Calculated properties

When the reaction Ga(CH3)3(g) + H* → Ga(CH3)2* + CH4(g) (exchange with a surface group; the molecule's C atom bonds to the surface group's H atom, and the rest of the molecule stays on the surface) at a surface In atom on H-passivated InN(0001) (H coverage of 3/4 monolayer, surface supercell of 1.30 nm²) is calculated with r2SCAN+rVV10, the zero-point vibrational energy (ZPVE) correction to the barrier height, measured from the adsorbed state is 0.01 eV, the zero-point energy correction to the transition-state energy relative to the separated reactants is 0.06 eV, the change in the pre-reaction adsorption energy on including ZPE is 0.05 eV and the ZPE contribution to the overall reaction energy, with reactants and products both at infinite separation is 0.12 eV.

When an ordered monolayer of the phosphonic acid C12H27O3P (R-PO(OH)2 → RPO3H* + H*, R = dodecyl, H* on a surface anion) on ZrO2(001) (monoclinic, clean surface) is calculated with BEEF-vdW on rev-vdW-DF2 geometries (remark: this kind of calculation missed its lab check; at one density or more, includes a rearrangement of the surface; at one density or more, protons moved, so the layer isn't quite the equation's product), the more stable of the coverages 2.48 and 3.73 by energy per molecule is 2.48 molecules/nm².

When the Sc_Mg-F_O associate in MgO (ground-state configuration in each charge state) is calculated with DFT-r2SCAN (remark: the pair may not be bound; not checked against measurements), the defect relaxation volume in charge state +2 at EF = E_VBM is 8.6 Å³, the relaxation volume for q = +2, EF at the CBM is 28.2 Å³, the gradient of formation energy against tensile biaxial strain, (001) plane, charge +2, p-type limit (EF at VBM) is -124 meV/% and the formation energy change per unit tensile strain under [110] uniaxial stress, q = +2, EF at the valence band maximum is -59 meV/%.

We ran ωB97M-V/C-PCM//B3LYP-D4 on the aqueous cleavage of the Si-Ge bond of Si(GeH3)2(OH)-GeH3 (a cluster model of SiGe) by HF2⁻ with NH4⁺ (3 further explicit waters, etchant at 1 mol/L, its parts already together, associative path) (remark: this method missed its lab check; the change with temperature is unreliable; ωB97M-V's barriers for Ge and SiGe are far above those from measured etch rates) and found that its log10 of the pseudo-first-order Eyring rate constant per bond in s⁻¹ at 80 °C and 1 mol/L preassociated etchant is 1.7.

When Cr diffusion by exchange with a vacancy in Os [#194] (Os-site substitutional–vacancy pair, vacancy also on the Os site) is calculated with DFT-r2SCAN, the chromium Bader net charge in the minimum-energy state is 0.95 e, the μ(Cr) in the lowest-energy state is 1.45 μ_B, the defect relaxation volume in the ground state is -5.8 Å³ and the shortest Cr-Os distance in the lowest-energy state is 2.65 Å.

When a single Mn adatom at an A step (with a square microfacet) of Ir(111) is calculated with transition-state theory on RPBE with r2SCAN+rVV10's prefactor (remark: the same calculation in r2SCAN+rVV10 missed its lab check on barriers), the terrace hopping rate per path at 25 °C is 3.6e+09 s⁻¹, the terrace hopping rate per path at 100 °C is 1.3e+10 s⁻¹ and the terrace hopping rate per path at 250 °C is 5.9e+10 s⁻¹.

We ran HSE06 on r2SCAN geometries on an O atom (bonded to 4 In; 2.54 Å from the defect) at an O vacancy (charge 0; the missing O was bonded to 2 In and 2 Ga; nearest metals Ga at 1.8 Å, In at 1.9 Å, Ga at 2.4 Å, In at 2.6 Å and Ga at 3.4 Å) in amorphous InGaZnO4 of low density (5.53 g/cm³) (remark: such values missed their lab check; a learned potential made the glass) and found that its NQCC C_Q for ¹⁷O is -1.94 MHz.

When the reaction Zr(OiPr)2* + F* + iPrOH(g) → Zr(OiPr)3* + HF(g) at the added Zr atom (originally bonded to 6 F) on β-ZrF4(100) carrying one extra ZrF4 formula unit (surface area of 1.54 nm² per cell) is calculated with HSE06-D3(BJ)//r2SCAN+rVV10 (remark: not checked against measurements; a state may be metastable), the reaction energy ΔE for taking up the ligand is 0.36 eV.